DFT results

crystal & symmetry & functional & valence-band separation Ev1 − Ev2 [eV] \\
\hline
Br₆In₅Na & No. 12 & r²SCAN+rVV10 & 0.46 \\